Simulation summary

* isolated slab with 6 metal-atom layers built from bulk P21/c HfO2 in the (-111) orientation, bare, doped with 1 Al for Hf and 1 interstitial H per 44 Å² cell, dopants in the second cation layer: PBEsol on r2SCAN+rVV10 geometries (remark: the same calculation in r2SCAN+rVV10 missed its lab check) solute segregation energy E_segr from the film's mid-thickness (negative for favourable segregation) -0.230 eV per Al